| Compound | Space group | Theory | Remark | Energy relative to the composition-weighted average of Cr2C and Mo2C in their I4/mcm forms [meV per atom] |
|---|---|---|---|---|
| CrMoC | Ima2 | SevenNet-l3i5 (machine-learned potential) | - | 74.02 |
| Mo3CrC2 | Fmm2 | LAK | doubtful: it includes the strain energy of another functional's geometry | 49.01 |